First-principles data

Ga vacancy with added 3 H near the interface of Al2O3 on GaN(0001), 0.8 Å into the GaN from interface 1, the Ga face, (0001), of GaN against Al2O3 / HSE06 (remark: one site in one model; includes a wider rearrangement of the stack; not checked against measurements) / binding energy (positive if bound) relative to 3 separate atoms of interstitial H 5.1 Å into the GaN (Fermi level at the CBM of GaN): 7.97 eV